Q: What does r2SCAN+rVV10 give for Cd3PbTe4 (Pmm2) (in the Cd3HgTe4 lattice)?
A: The calculated E_gap is 1.3 eV.